We ran r²SCAN on a free-standing 0.43 nm diameter [100] nanowire of Ir in Fm-3m (4 atoms per repeat) (remark: magnetic here, unlike the bulk, perhaps spuriously) and found that its average change in bond distances from the unrelaxed bulk cut to the optimized geometry is -3.6 % and its max. NW cross-sectional width (nucleus to nucleus) is 2.6 Å. When the reaction [C4H7O]* + Hf(MeCp)2Me(OMe) → Me* + [C4H7O]Hf(MeCp)2(OMe)* (Hf(MeCp)2Me(OMe) = methoxo(methyl)bis(methylcyclopentadienyl)hafnium) at a full inhibitor layer of butanal (bound by butanal → C4H7O* + ½ H2; 4.0 per nm²) on bare (110) face of tungsten (1.48 nm² cell, gas at 10 Pa) is calculated with transition-state theory on rev-vdW-DF2//r2SCAN+rVV10 (remark: not checked against measurements; a product has no bond to the surface, and might desorb; from a constrained structure, not a true saddle; with estimated vibrations), the log10 of the net turnover frequency in s⁻¹ at 150 °C, neglecting competing reactions is -28.5, the log10 of the net turnover frequency in s⁻¹ at 250 °C, neglecting competing reactions is -24.1 and the log10 of the net turnover frequency in s⁻¹ at 350 °C, neglecting competing reactions is -21.0. When the etch step COF2(g) → COF (on 1 Ga and 1 O) + F (on 2 Zn) (COF2 breaking its C-F bond) on amorphous-phase InGaZnO4 with a clean, unfunctionalized surface (1.16 nm² cell) is calculated with r2SCAN+rVV10 (remark: one patch of a glass that a learned potential made; the saddle covers only a later part of the step), the scissile F–C bond length in the transition structure is 1.46 Å. We ran HSE06 on r2SCAN geometries on an O atom (neighbours Zn at 1.97 Å (which has 4 O), In at 2.09 Å (3 O), In at 2.31 Å (6 O), In at 2.40 Å (5 O); 3.37 Å from the defect) at an O vacancy holding one H (charge 0; as H on metal; the missing O was bonded to 3 In; nearest metals In at 1.7 Å, Zn at 2.4 Å, In at 2.5 Å, Zn at 2.5 Å and Zn at 3.2 Å) in amorphous In-Zn-O with In:Zn = 2:1 (remark: not checked against measurements; a learned potential made the glass; the structure isn't a minimum in HSE06; it may ionize in a larger cell; this form is never the stable one in HSE06) and found that its ¹⁷O a_iso is -24.4 MHz, its smallest-magnitude principal value of the ¹⁷O hyperfine tensor is -11.5 MHz, its principal value of A(¹⁷O) with the second-largest magnitude is -11.7 MHz and its ¹⁷O hyperfine tensor eigenvalue of greatest magnitude is -50.0 MHz. When brookite TiO2 with 1 Al for Ti and 1 Cl for O in 8 formula units (lowest arrangement found, stress-free) is calculated with r2SCAN+rVV10 (remark: this method missed its lab check; these methods wrongly put other TiO2 phases below rutile; the brookite cell's phonons weren't tested), the ΔE vs. rutile is -20.9 meV per formula unit. When gaseous Te(SiMe3)2 (name: bis(trimethylsilyl)tellurium) is calculated with r2SCAN-D4//ωB97X-D3(BJ) (remark: not checked against measurements; the ion is at best metastable), the adiabatic electron affinity (EA_a) is -0.19 eV and the VDE (anion) is 1.42 eV. When yttrium at a substitutional site in ruthenium metal in P6_3/mmc, hexagonal is calculated with PBEsol + defect scattering theory, the orientationally averaged specific residual resistivity (dilute limit) is 6.86 μΩ cm per at.%. When an O atom (bonded to 3 In and 1 Zn; 3.64 Å from the defect) at an O vacancy (charge +2; the missing O was bonded to 4 In; nearest metals In at 2.1 Å, In at 2.2 Å, In at 2.3 Å, In at 2.3 Å and In at 3.4 Å) in amorphous In-Zn-O with In:Zn = 5:1 is calculated with r²SCAN (remark: such values missed their lab check; a learned potential made the glass; includes a lasting rearrangement of the glass), the ¹⁷O NMR quadrupolar coupling parameter C_Q is -2.35 MHz and the EFG tensor asymmetry is 0.37. We ran LDA on P21/c ZrO2 with 3.12% of the cations replaced by C (stress-free, one quasi-random Zr31CO64 cell) (remark: not checked against measurements) and found that its energy relative to the polar orthorhombic Pca2_1 phase is -40.5 meV per formula unit. We ran RPBE on rescaled r2SCAN geometries on a free-standing 0.78 nm thick (111) film of RuAl in Pm-3m (9 atomic layers, both faces Al-terminated, with 6.5 N atoms/nm² adsorbed in an ordered layer on the top face) (remark: this method missed its lab check on elements' work functions) and found that its mean work function φ (upper and lower surfaces) is 4.34 eV. We ran r2SCAN+rVV10 on single Ir atom on freestanding monolayer 1H-MoS2 with an O_S substitutional defect in the upper face (remark: this method missed its lab check) and found that its relative energy of the permeation transition state (reference: isolated atom) is -0.34 eV, its transition-state energy for passing through the sheet, relative to bulk Ir is 7.25 eV and its E_TS for penetration vs. adatom on the pristine sheet is 2.86 eV. We ran r2SCAN on HSE06 geometries on an indium–zinc defect pair (In_Si–Zn_Si) in silicon (charge 0, spin 1/2, about Cs symmetry, nucleus: Si with 3 Si at 2.33 to 2.37 Å and 1 Zn at 2.38 Å, with the most spin, mean of 2 alike) (remark: the cell is far too small for this state) and found that its spin density integrated over the atom's Voronoi cell is 0.088 electrons. We ran CCSD(T)//ωB97X-D3(BJ) on the H-loss channel forming MoF2⁻ in DEA to gaseous MoHF2 (remark: not checked against measurements; a ground state's spin is unsure) and found that its E_th (thermochemical, 0 K) is 1.25 eV. When the reaction HfCl2* + 2 F* → HfF2Cl2(g) at the added Hf atom (originally bonded to 6 F) on (100) HfF4 with one additional HfF4 unit (1.52 nm² cell) is calculated with r2SCAN+rVV10 (remark: not checked against measurements), the E_des(etch product) is 1.96 eV. We ran LAK on r2SCAN geometries on an O atom (bonded to 1 Ga and 3 Zn; 3.13 Å from the defect) at interstitial H (charge -1; as a hydroxyl; nearest metals Zn at 2.5 Å, Zn at 2.5 Å, Zn at 2.6 Å, Zn at 2.6 Å and Zn at 3.1 Å) in amorphous Ga-Zn-O with Ga:Zn = 1:5 (remark: such values missed their lab check; a learned potential made the glass; metals trap two of the electrons, and in HSE06 such forms are almost never as stable as charge +1; includes a lasting rearrangement of the glass) and found that its ¹⁷O NMR quadrupolar coupling parameter C_Q is -2.52 MHz. We ran HSE06 ΔSCF on r2SCAN geometries on an O atom (neighbours Ga at 1.86 Å (which has 4 O), In at 2.15 Å (6 O), In at 2.20 Å (6 O), In at 2.32 Å (7 O)) in amorphous In-Ga-Zn oxide (In:Ga:Zn = 10:1:1) (defect-free, quenched sample 1) (remark: not checked against measurements; a learned potential made the glass) and found that its O 1s core-level binding energy shift relative to the O average in the defect-free film is -0.13 eV. When iridium at a substitutional site in copper in Fm-3m, cubic is calculated with r²SCAN, the Bader charge on Ir is -0.66 e, the local magnetic moment on Ir is 0.0 μ_B, the Ω_rel is 3.9 Å^3 and the minimum Ir-Cu distance is 2.56 Å. When an adlayer of CO on Si-terminated TaSi2(10-12) (1.53 nm² cell) is calculated with rev-vdW-DF2 (remark: not checked against measurements; lies above a mixture of thinner and denser layers in rev-vdW-DF2), the mean adsorption energy per adsorbate at 7.9 per nm² (negative values mean binding) is -1.01 eV. When bis(dimethylamino)dimethylsilane adsorbed on a-HfO2 with an OH site density of 6.7 sites/nm² (1.19 nm² cell) is calculated with r2SCAN+rVV10 (remark: one patch of a glass that a learned potential made), the d_min(N_molecule–Hf_surface) is 2.64 Å, the maximum Si-N bond strain in the molecule on adsorption is 5 % and the net QTAIM (Bader) charge of the adsorbed species is 0.03 e. When the removal of one bromine atom from an isolated SiFBr3 molecule to leave SiFBr2 is calculated with PBE0-D3(BJ)//ωB97X-D3(BJ) (remark: not checked against measurements), the BDE at 0 K is 3.85 eV. We ran PBEsol (partly with r2SCAN force constants) + T-matrix and Boltzmann transport on chlorine at the oxygen position in β-gallium(III) oxide in C2/m, monoclinic (threefold (two octahedral Ga neighbors) O site, charge +1, no free-carrier scattering, 1e20 defects/cm³, axes b < c < a) (remark: the same calculation in r2SCAN missed its lab check on dopants that give free carriers; the defect's scattering is probably a little low) and found that its lattice thermal conductivity along the a axis at 300 K is 11.7 W/mK, its κ_ph (∥ b, T = 300 K) is 18.6 W/mK and its phonon thermal conductivity normal to the (001) plane at 300 K is 15.2 W/mK. We ran r²SCAN on RhPb2 in I4/mcm (r2SCAN structure) and found that its Sharvin conductance per unit area through the (001) plane is 0.416 ×10¹⁵ S/m², its Sharvin conductance per unit area through the (100) plane is 0.513 ×10¹⁵ S/m², its Sharvin conductance per unit area through the (110) plane is 0.505 ×10¹⁵ S/m², its Sharvin conductance per unit area through the (101) plane is 0.459 ×10¹⁵ S/m² and its Sharvin conductance per unit area through the (111) plane is 0.464 ×10¹⁵ S/m². We ran HSE06//r2SCAN+rVV10 on a single C adatom on one-layer WSe2 (remark: the same calculation in r2SCAN+rVV10 missed its lab check on barriers; the adatom is metastable, as it's lower once it enters or rearranges the surface; it may sink or react before it hops) and found that its hopping barrier along the easiest diffusion direction is 2.922 eV. When an NbOI2-type monolayer of NbOBr2 (at -2% strain along the metal-oxygen chain axis with the other axis held, relaxed from a polar start) is calculated with LDA (remark: not checked against measurements; it has no polar well), the VBM energy with the top-side vacuum level set to zero is -5.873 eV and the energy of the conduction band bottom with the top-side vacuum level set to zero is -5.190 eV.